Computed values

crystal	space group	system	functional	remark	result
CsCl-type RuSi	Pm3̄m	(110) slab, slab: large	RPBE	-	hydrogen adsorption energy calculated with the RPBE functional -0.06 eV
trigonal Pt₈SrBa₇Te₈O₄₈	P312	-	r2SCANh	-	net magnetic moment μ 0.00 μB/atom
triclinic ZnCd₁₅Mg₈S₂₄	P1	(111̄) slab	DFT (r2SCAN)	-	surface energy σ 0.49 J m⁻²
monoclinic Zr₈C₃N₂	C2/m	-	the RPA on formation and cohesion (on r2SCAN's orbitals)	from hcp Zr	RPA energy of formation ΔE_f -1.11 eV per atom
tetragonal TiSr₃O₅	I4/mcm	start: r²SCAN	GW (G₀W₀@r2SCAN)	-	computed bandgap energy 5.54 eV
monoclinic Bi₄Pb₅	C2/m	(132̄) slab	r2SCAN+rVV10	-	surface energy σ 0.44 J m⁻²
cubic InRu₂Pa	Fm3̄m	-	DFT (r2SCAN)	-	enthalpy of formation -0.43 eV per atom
Ga15BAs12P4	R3m	-	r2SCANh	-	enthalpy of formation -0.45 eV per atom
tetragonal CoPrGe	P4/nmm	-	DFT (r2SCAN)	-	enthalpy of formation -0.59 eV per atom
monoclinic Ir₂La₂Si	C2/c	-	DFT (r2SCAN)	-	net magnetic moment μ 0.00 μB/atom
ScNbN2	P4/mmm	-	r2SCAN+rVV10	-	shear elastic modulus 177 GPa; modulus of elasticity in tension 437 GPa
monoclinic Cd₂Ca₂P₃	C2/m	-	DD-RSH-CAM with spin-orbit coupling	-	computed smallest vertical gap relative to the band gap E_g, both from DD-RSH-CAM 0.14 eV